First-principles data

CsBeSi<sub>3</sub>P<sub>5</sub> (C2/c, no. 15) / r2SCAN+rVV10 / incompressibility 58 GPa
CdZn<sub>2</sub>F<sub>6</sub> (301) surface (Pnma, no. 62) / r²SCAN / surface formation energy 0.59 J/m2
Cu2ZnSnSeS3 (P1) / r²SCAN / ρ<sub>calc</sub> 4.90 g cm⁻³ / formation energy with respect to competing phases 13 meV atom⁻¹ / E<sub>coh</sub> 3.53 eV/atom
NiPd<sub>3</sub>S<sub>4</sub> (P4<sub>2</sub>/m, no. 84) / r²SCAN / net spin moment 0.00 μB/atom
TaNb<sub>2</sub>B<sub>4</sub> (Immm, no. 71) / r²SCAN / ρ<sub>calc</sub> 9.35 g cm⁻³ / formation energy with respect to competing phases 15 meV atom⁻¹ / E<sub>coh</sub> 7.34 eV/atom / D(E<sub>F</sub>) 0.27 per eV per atom
Ti5Re2O14 (P21/c), (20-1) surface / r²SCAN / surface formation energy 1.23 J/m2
PdAlTe<sub>2</sub> (01-16) surface (P-3m1, no. 164) / r2SCAN+rVV10 / surface formation energy 0.21 J/m2
ZnAlPS (Pna21), Cu on Zn's site / r2SCAN, against HSE06's band edges / donor CTL below the CB minimum 3.12 eV / Cu acceptor transition level relative to the VBM 1.20 eV / deepest defect transition level, from the nearer of the VBM and CBM 1.20 eV
Mg7CdO8 (P4/mmm) / HSE / calculated E<sub>g</sub> 3.36 eV
Sn<sub>3</sub>BN<sub>3</sub> (10-10) surface (P6<sub>3</sub>/m, no. 176) / r²SCAN / ionization energy 4.18 eV
Ba<sub>7</sub>Bi<sub>8</sub>GeCl<sub>40</sub> (P2, no. 3) / HSEsol / formation enthalpy -1.62 eV/atom
ZrV(BO<sub>3</sub>)<sub>2</sub> (R-3, no. 148) / HSE / calculated E<sub>g</sub> 2.54 eV
Lu<sub>4</sub>SbAs<sub>3</sub>H (Cm, no. 8), spin polarization neglected / r2SCAN+rVV10 / formation enthalpy -1.24 eV/atom
YOCl (R-3m, no. 166) / HSEsol / calculated E<sub>g</sub> 5.78 eV
KBaCaYTe4 (P2/m) / r2SCAN+rVV10 / volume per atom 36.2 Å^3/atom
skutterudite-type NiP<sub>3</sub>, slab: large / RPBE / RPBE adsorption energy of COOH -0.52 eV / RPBE adsorption energy of HCOO -0.61 eV / RPBE adsorption energy difference (COOH minus HCOO) 0.09 eV
Ag<sub>3</sub>Hg<sub>2</sub>Zn<sub>2</sub> (I4/mmm, no. 139) / r²SCAN / volume per atom 17.9 Å^3/atom
Pd13Tl2 (Fmmm), (001) surface / r²SCAN (remark: on (001), next to Pd) / r2SCAN E<sub>act</sub> for surface dissociation of H<sub>2</sub>O (gas-phase initial state) 0.48 eV / activation barrier E<sub>a</sub> for H<sub>2</sub>O(ads) dissociation calculated with the r2SCAN functional 0.88 eV / DFT-r2SCAN transition-state energy for bond cleavage in H<sub>2</sub>O 0.48 eV / E<sub>FS</sub>(H<sub>2</sub>O dissociation, adjacent fragments, r²SCAN) -0.18 eV
KNiO (Fmmm), (010) surface / RPBE (remark: relaxed again into space group I4/mmm, with a volume 12% larger than its try's) / RPBE adsorption energy of CO -0.87 eV
RhIr3P2 (I41md) / r²SCAN / formation enthalpy -0.57 eV/atom
Zn<sub>2</sub>NiAl<sub>4</sub>Ge<sub>4</sub>S<sub>12</sub> (I-42m, no. 121) / r2SCAN+rVV10 / calculated smallest direct gap 1.73 eV
CsNaZr<sub>6</sub>Co<sub>2</sub>P<sub>4</sub>S<sub>4</sub> (R-3m, no. 166) / r²SCAN / incompressibility 97 GPa
Ca<sub>2</sub>ErTaO<sub>6</sub> (R3, no. 146) / r²SCAN / volume per atom 13.3 Å^3/atom
CuMg7Hg23BS32 (Cm) / HSEsol / formation energy with respect to competing phases 37 meV atom⁻¹
Ti<sub>7</sub>Pt<sub>2</sub>C<sub>6</sub> (P-3m1, no. 164) / r²SCAN / shear modulus G 133 GPa / modulus of elasticity 336 GPa
In<sub>3</sub>Te<sub>2</sub> (P-3m1, no. 164) / RPBE (remark: on (0001)) / zero-charge potential calculated with the RPBE functional 0.00 V / double-layer capacitance (RPBE) 13.5 μF/cm²
RaSr<sub>2</sub>(O<sub>2</sub>)<sub>3</sub> (C2/c, no. 15) / r²SCAN / volume per atom 15.6 Å^3/atom
α-Ga2O3 (R-3c), interstitial H / the study of a defect in DD-RSH-CAM (with r2SCAN+rVV10's lattice and size correction) / E<sub>C</sub> − E<sub>D</sub> of interstitial hydrogen (DD-RSH-CAM) 0.05 eV / DD-RSH-CAM acceptor transition level of the defect relative to the valence band maximum 5.93 eV / DD-RSH-CAM depth of the defect's deepest level from the nearer band edge 0.05 eV / formation energy of interstitial H⁺ with the Fermi level at the valence band maximum (DD-RSH-CAM, H<sub>2</sub> gas reference) -2.90 eV
GeSi<sub>4</sub>As (R-3m, no. 166) / r2SCAN+D4 / net spin moment 0.00 μB/atom
ThUO<sub>4</sub> (P4/mmm, no. 123) / r²SCAN / largest atom-resolved magnetic moment 1.71 Bohr magnetons / magnetization 0.00 T / E(lowest non-FM order) − E(FM) -10 meV per magnetic atom
ZnBe<sub>2</sub>O<sub>3</sub> (010) surface (Cmc2<sub>1</sub>, no. 36) / r²SCAN / surface formation energy 1.33 J/m2
RbPaSb2 (R-3m) / r2SCAN+rVV10 / incompressibility 33 GPa